{"compound": "rock-salt manganese(II) oxide", "measured": "zone-centre TO phonon = 262 cm⁻¹ (rocksalt, 298 K, IR reflectance)", "method": "LDA", "remark": "the mean of the levels into which its lower symmetry splits it; negative for an imaginary frequency, though too near zero to be told from a real one", "Γ-point TO mode frequency [cm-1]": -16.3}
{"compound": "rock-salt KBr", "space_group": "Fm-3m", "measured": "zone-centre TO phonon = 114 cm⁻¹", "method": "LDA", "Γ-point TO mode frequency [cm-1]": 130}
{"compound": "rock-salt europium telluride", "measured": "zone-centre TO phonon = 102.3 cm⁻¹ (IR measurements)", "method": "GGA-PBE", "Γ-point TO mode frequency [cm-1]": 109}
{"compound": "cubic lead(II) fluoride", "measured": "zone-centre TO phonon = 106 cm⁻¹ (fluorite, 298 K)", "method": "PBE0", "Γ-point TO mode frequency [cm-1]": 90.1}
{"compound": "tetragonal sodium thioantimonate", "method": "r2SCAN0", "remark": "the highest polar mode's", "Γ-point TO mode frequency [cm-1]": 412}
{"compound": "coloradoite (mercury telluride)", "measured": "zone-centre TO phonon = 14.6 meV (zincblende, 4 K)", "method": "r2SCAN+rVV10", "Γ-point TO mode frequency [cm-1]": 106}
{"compound": "anatase titanium dioxide", "space_group": "I41/amd, #141", "method": "HSE", "remark": "the highest polar mode's", "Γ-point TO mode frequency [cm-1]": 424}
{"compound": "cubic aluminum nitride", "space_group": "F-43m, #216", "measured": "zone-centre TO phonon = 655 cm⁻¹ (zincblende)", "method": "BLYP", "Γ-point TO mode frequency [cm-1]": 623}